With r²SCAN+SOC, we obtain for Pd$_{2}$CuSn (Fm-3m, cubic) (4 GPa) a calculated VBM–CBM gap of 0.0 eV. With DD-RSH-CAM, we obtain for In4Se5S3 (Cm) (Cm order with 52% unlike pairs) a calculated minimum direct band gap of 1.171 eV. Calculations on C$_{18}$H$_{8}$N$_{4}$O$_{2}$ (C2/m, monoclinic) with r²SCAN+D3(BJ) (remark: doubtful) yield an electron effective mass of 1.46 mₑ. Calculations on Ge4SiC (P3m1) (at 5 GPa) with rSCAN yield a density of states N(E) averaged over approximately E$_{F}$ ± 0.2 eV of 0.119 states/eV per atom. Calculations on Cu$_{2}$As$_{2}$O$_{7}$ (C2/m, monoclinic) (under uniaxial strain of -0.8% in the [001] direction) with PBEsol yield a density of states N(E) averaged over approximately E$_{F}$ ± 0.4 eV of 0.242 states/eV per atom, a spin polarization around the Fermi energy of 0.77 %, a max. atomic spin moment m$_{s}$ of 0.554 μB, an elastic strain energy of 0.214 meV per atom and a uniaxial stress (tension positive) of -0.513 GPa. With PBEsol, we obtain for Ti$_{4}$MoGeSi$_{2}$ (Imm2, orthorhombic) ((001)-plane biaxial strain: -1.2%) an average volume per atom of 15 Å^3/atom. With r²SCAN, we obtain for MgZr$_{2}$Pt$_{9}$ (P4/mmm, tetragonal) a lattice parameter a of 4.001 angstrom, a lattice parameter c of 11.91 angstrom, a calculated density of 17.10 g/cc, an avg. NN distance r$_{NN}$ of 2.803 angstrom, a shortest Zr–neighbor distance in the first coordination shell of 2.789 angstrom and a longest Zr–neighbour distance in the first coordination sphere of 2.870 angstrom. With HSE06, we obtain for Ba2Ga3Al4Ge (P-4m2) (+4.5% biaxial strain in the (001) plane) a density of states N(E) averaged over approximately E$_{F}$ ± 0.2 eV of 0.256 states/eV per atom and a mean in-plane normal stress in the tension-positive convention of 4.058 GPa. With M06, we obtain for triclinic CaGe$_{2}$O$_{5}$ a calculated VBM–CBM gap of 5.3 eV. With r²SCAN, we obtain for Co$_{6}$Pd$_{2}$FeNi (Amm2, orthorhombic) a calculated VBM–CBM gap of 0.0 eV. Calculations on ordered PbS$_{0.25}$Se$_{0.5}$Te$_{0.25}$ (Imma, orthorhombic) (Imma configuration, 62% heteroatomic pairs) with r²SCAN yield a formation energy per atom of -0.6 eV atom⁻¹. With r²SCAN, we obtain for Co$_{4}$Ni (Immm, orthorhombic) ((100)-plane biaxial strain: -1.6%) a lattice parameter a of 2.492 angstrom, a length of lattice vector b of 3.454 angstrom, a lattice parameter c of 12.18 angstrom, a calculated density of 9.326 g/cc, an avg. NN distance r$_{NN}$ of 2.426 angstrom and a shortest Co–neighbor distance in the first coordination shell of 2.424 angstrom. Calculations on Y2BiO2 (I4/mmm) (at 2.5 GPa) with HLE17 yield a density of states N(E) averaged over approximately E$_{F}$ ± 0.2 eV of 0.130 states/eV per atom. With PBEsol+DMFT, we obtain for γ-MnS (P63mc) (remark: not the ground state) a largest lasting magnetic moment of any d shell in the paramagnetic regime of 4.457 μB and an instantaneous d-shell moment (maximum over sites) of 4.506 μB. With MACE-MPA-0 (machine-learned potential), we obtain for cubic double perovskite Ba$_{2}$CdOsO$_{6}$ a compression modulus of 114 GPa. With r²SCAN, we obtain for ordered Li$_{2}$Si$_{0.5}$Ge$_{0.5}$S$_{3}$ (Cm, monoclinic) ((001)-plane biaxial strain: -1.5%) an average volume per atom of 19 Å^3/atom.